Calculated properties

| crystal | symmetry | system | theory | computed band gap [eV] |
|---|---|---|---|---|
| NbWS4 | Cm, monoclinic | 2D sheet, 2 layers | DFT (PBE) | 0.00 |